Substitutional Nb on the Mo site (Nb_Mo) in orthorhombic Mo1 N1 (Pnma, #62) was studied in DFT-r2SCAN, where its Bader charge of Nb equals 1.83 e, its magnetic moment of Nb equals 0 μB, its relaxation volume equals 1.7 Å³, its shortest Nb-N distance equals 2.16 Å and its shortest Nb-Mo distance equals 2.65 Å.